First-principles data

DFT (LDA) run on NbVAu2 (P4/mmm, No. 123), (110) in-plane biaxial strain of -1.5% finished: electronic DOS in a window of about ±0.2 eV centered on the Fermi energy = 1.118 states/eV per atom, mean magnitude of the group velocity on the Fermi surface = 3.251 10⁵ m/s
AM05 run on Zn3Ga5 (R-3m, No. 166) finished: electronic DOS in a window of about ±0.2 eV centered on the Fermi energy = 0.343 states/eV per atom